Q: What does PBE give for the In₃Al₂P₃As₂ (112̄0) surface (space group R3m) (6.2 Å thick film)?
A: The IP is 5.29 eV.

Task: estimate the rev-vdW-DF2 result for a sheet of Mn₂PAsS₆ (space group Cm) (1 monolayer) (remark: doubtful).
Answer: IP 5.07 eV

Task: estimate the HSE06 result for the ordered Sc₀.₅In₀.₅N (112̄0) surface (space group P3m1) (7.1 Å thick film).
Answer: IP 5.23 eV

Task: estimate the LDA result for the (11-20) surface of Cd2SeTe (space group P3m1) (4.4 Å film).
Answer: IP 5.91 eV

Task: estimate the rev-vdW-DF2 result for the Sc₂InN₃ (101̄0) surface (space group P3̄m1) (8.4 Å thick film).
Answer: IP 3.94 eV

Task: estimate the PBE result for the (100) surface of ZrO2 (space group Pca21) (7.9 Å film).
Answer: IP 7.14 eV

Task: estimate the PBEsol result for the scheelite SrWO₄ (001) surface (5.9 Å thick film).
Answer: IP 7.05 eV

Q: What does PBEsol give for the (110) surface of HfSnO4 (space group C2/m) (11.3 Å film)?
A: The IP is 7.27 eV.